Calculations on AgPd$_2$Mg [Fm$\bar{3}$m] with r2SCAN+D3(BJ)-ATM yield a D(E) averaged from about 0.2 eV below to about 0.2 eV above E$_F$ of 0.191 states/eV per atom, an average Fermi velocity of 10.02 10⁵ m/s, a Drude ħω_p (rms average over x, y and z) of 5.940 eV and a ρ$_{0λ}$ averaged over transport directions of 16.04 10⁻¹⁶ Ω m². Calculations on SnAlSc [Cmcm] with WC yield a D(E) averaged from about 0.2 eV below to about 0.2 eV above E$_F$ of 0.424 states/eV per atom. Calculations on CrTaC [P3m1] (+1.5% biaxial strain parallel to (11$\bar{2}$0), zero out-of-plane strain) with OFR2 yield a D(E) averaged from about 0.2 eV below to about 0.2 eV above E$_F$ of 0.468 states/eV per atom and an average Fermi velocity of 3.682 10⁵ m/s. Calculations on HfWS2Se2 [C2/m] (on the lattice of HfTiS2Se2) with r2SCAN meta-GGA yield a D(E) averaged from about 0.2 eV below to about 0.2 eV above E$_F$ of 0.643 states/eV per atom. Calculations on RhTi$_2$ [I4/mmm] (-3.6% biaxial strain parallel to (001), zero out-of-plane strain) with HSE06 hybrid DFT (remark: doubtful: the average over energy may be far from the value at the Fermi level itself, and can even change the other way) yield a D(E) averaged from about 0.2 eV below to about 0.2 eV above E$_F$ of 0.310 states/eV per atom. With PBEsol+SOC, we obtain for Y$_4$P$_3$Sb [Cmmm] a D(E) averaged from about 0.2 eV below to about 0.2 eV above E$_F$ of 0.132 states/eV per atom. With DFT (PBEsol), we obtain for Zn$_4$SrBa [P6/mmm] (cell parameters taken from BaSrAu$_4$) a D(E) averaged from about 0.2 eV below to about 0.2 eV above E$_F$ of 0.870 states/eV per atom, a Drude ħω_p (rms average over x, y and z) of 4.207 eV, a basal-plane Drude plasma energy ħω_p of 4.620 eV, a Drude ħω_p (c-axis component) of 3.227 eV, a ρ$_{0λ}$ averaged over transport directions of 14.03 10⁻¹⁶ Ω m² and an in-plane ρλ product of 12.07 10⁻¹⁶ Ω m². With r2SCAN+SOC, we obtain for Sn$_2$Cu$_2$Zr [I4/mmm] a D(E) averaged from about 0.2 eV below to about 0.2 eV above E$_F$ of 0.377 states/eV per atom.